Simulation summary

r²SCAN+U gives Na₂Ni₂Mo₃O₁₂ (C2/c) a total magnetic moment per atom of 0.00 Bohr magnetons per atom.
r²SCAN+rVV10 predicts that MgIn₂SnN₄ (Pmn2₁) has a formation energy from the elements of -0.35 eV per atom.
DFT-r2SCAN gives the (100) facet of rock-salt BaO an ionization potential (semilocal DFT) of 3.12 eV and a semilocal electron affinity χ = E_vac − EC of 0.74 eV. Experiment gives BaO (Fm-3m) an ionisation energy of 5 eV (photoemission threshold) and an electron affinity of 1 eV (single crystal, approximate value, optical).
r²SCAN+rVV10 predicts that BaCuP (P2₁3) has an average surface energy γ_avg of the Wulff particle of 0.80 J/m^2, a flatness of the crystal's equilibrium form of 1, an elongation ratio of the Wulff shape of 1, an equilibrium morphology sphericity of 0.94 and a 5 nm particle formation energy of -0.731 eV per atom.
DFT-r2SCAN predicts that CrB-type YCo has a formation energy from the elements of -0.10 eV per atom.
DFT-r2SCAN gives Na4Nb2S11 (C2) a shear modulus of 4 GPa and a Young's modulus (Y) of 11 GPa.
DFT-r2SCAN gives Ca3Al2Te2O12 (I41/acd) a bulk elastic modulus of 98 GPa.
r²SCAN+U+rVV10 gives the (001) surface of NiSeO3 (Pnma) a semilocal electron affinity χ = E_vac − EC of 3.19 eV and an ionization potential (semilocal DFT) of 6.59 eV.
r²SCAN+rVV10 gives K₅As₄ (P2₁) a total magnetic moment per atom of 0.00 Bohr magnetons per atom.
DFT-r2SCAN gives ZrNb₇In₂₀ (Cmcm) a V/N of 21.9 Å³ per atom.
DFT-r2SCAN predicts that a neutral sulfur vacancy (V_S) in Ba₂Cu₂HfS₅ (C2/m) has a change in total supercell magnetisation on introducing a vacancy of 0.00 μ_B.
r²SCAN+rVV10 gives the (101) facet of Li₂MgSiTe₄ (I4̄2m) a surface energy γ of 0.42 J/m^2.
r²SCAN+rVV10, against HSE06's band edges predicts that an interstitial potassium atom (Kᵢ) in MoPoO₅ (P2₁/c) has a depth of the donor charge transition level from the CBM of 0.55 eV and a deepest defect level measured from the nearest band edge of 0.55 eV.
DFT-r2SCAN gives Hf6NTe2 (P21212) a total magnetic moment per atom of 0.00 Bohr magnetons per atom.
DFT-HSE06 predicts that NbSbO₄ (Cc) has a computed E_gap of 3.65 eV. In experiments on NbSbO4 (Pna21), the band gap is 3.12 eV (powder).
DFT-r2SCAN predicts that LuScPd (P6̄2m) has a V/N of 22.0 Å³ per atom.
DFT-HSE06 gives CaHf2O5 (Cmcm) a computed E_gap of 6.38 eV.
r²SCAN+rVV10 predicts that Ba₅Hf₄TaN₁₀ (P4/n) (remark: with spin-orbit coupling) has a formation energy ΔEcp relative to the most competing phases of 31 meV per atom.
DFT-r2SCAN predicts that Tb₆Ni₁₄B₄C (Amm2) (no spin) has a V/N of 12.9 Å³ per atom.
DFT-HSE06 predicts that LiTaMoO6 (P-421m) has a V/N of 11.2 Å³ per atom.
r²SCAN+rVV10 gives the (001) facet of NbReO₆ (P2₁) an ionization potential (semilocal DFT) of 9.00 eV and a semilocal electron affinity χ = E_vac − EC of 7.20 eV.
r²SCAN+rVV10 gives ZnBe₄Te₅ (I4̄) a ρ_calc of 5.24 g/cm^3, a formation energy ΔEcp relative to the most competing phases of 6 meV per atom and a cohesive energy Ec of 3.44 eV per atom.
ensemble Monte Carlo (on r²SCAN's valleys corrected by HSE06) gives ScGa₄N₅ (Cmc2₁) (bands: hse06, direction: fastest, kelvin: 300, field: 100, length: 50) a maximum of the electron velocity–field curve of 2.32 10⁷ cm/s, a field strength at which the electron drift velocity rises to 90% of its maximum of 140 kV/cm, a field E_peak of maximum electron drift velocity of 210 kV/cm, a relative decrease in electron velocity between the peak-velocity field and twice that field of 44 %, a drift velocity of electrons in an electric field of 100 kV/cm of 1.86 10⁷ cm/s and an ensemble-averaged electron energy at a field strength of 100 kV/cm of 0.083 eV.
DFT-PBEsol predicts that TaPtGa (F-43m) has a V/N of 17.9 Å³ per atom.